Formula  Symmetry  Functional  Remark  Result
triclinic MgMo2Se7  P1, #1  r²SCAN+rVV10  -  calculated least direct gap 0.19 eV
BaFe2O3  I41/amd  r²SCAN  -  formation energy -1.79 eV per atom
triclinic NiSc2O4  P-1, #2  r²SCAN+U  the magnetic order is undecided  magnetic moment 0.10 μB per atom
orthorhombic Zn2SnTe4  Pmn21, #31  r²SCAN+rVV10  -  formation energy -0.35 eV per atom
hexagonal Ni3Rh5  P-6m2, #187  r²SCAN  -  volume 12.9 Å³ per atom
orthorhombic SrCoN  Pbcm, #57  PBEsol  -  density 5.24 g/cm³; energy above competing phases 6 meV/atom; states at Fermi level 0.09 per eV per atom
tetragonal Al2TeS4  I4/m, #87  r²SCAN+rVV10  -  volume 23.0 Å³ per atom
cubic Cs2AgRhCl6(100) surface  Fm-3m, #225  r²SCAN  -  surface energy 0.30 J/m²
Ga3SbAs2  Imm2  r²SCAN+rVV10  -  formation energy -0.34 eV per atom
rhombohedral V2Mn2C3  R-3m, #166  r²SCAN  -  bulk modulus 233 GPa
triclinic Th2ReOs7B8  P1, #1  r²SCAN  -  shear modulus 126 GPa; Young's modulus 330 GPa
tetragonal LaPtSi  I41md, #109  r²SCAN+rVV10  -  volume 22.0 Å³ per atom